Simulation summary

| Crystal | Symmetry | Case | Functional | Electron work function [eV] |
|---|---|---|---|---|
| YAlSi | I41md | (1 1 0)-oriented surface, 7.2 Å film | LDA | 4.13 |
| RuIr3 | P4/mmm | (1 1 0)-oriented surface, 7.6 Å film | LDA | 5.31 |